Computed values

[LAK with a full core hole on r²SCAN geometries] amorphous In-Ga-Zn oxide (In:Ga:Zn = 1:1:2), O atom (neighbours Zn at 1.82 Å (which has 4 O), Zn at 1.91 Å (4 O), In at 2.14 Å (6 O)), defect-free, quenched sample 8, 1 eV broadening, energy scale calibrated to ZnO's measured peak (remark: such values missed their lab check; a learned potential made the glass): E_peak (O K-edge XAS, peak 5 of 6) = 544.5 eV, E_peak (O K-edge XAS, peak 6 of 6) = 547.2 eV